Simulation summary

Formula, Case, Functional, Remark, ¹⁷O quadrupole coupling constant (C_Q) [MHz]
amorphous InGaZnO4 of low density (5.53 g/cm³), "O atom (bonded to 1 In, 1 Ga and 1 Zn; 2.75 Å from the defect) at an O vacancy holding two H (charge +2; as one H on metal and a hydroxyl; the missing O was bonded to 2 In and 1 Zn; nearest metals In at 2.1 Å, In at 2.1 Å, Zn at 2.6 Å, Zn at 3.6 Å and Zn at 3.6 Å)", LAK on r²SCAN geometries, such values missed their lab check; a learned potential made the glass, 4.99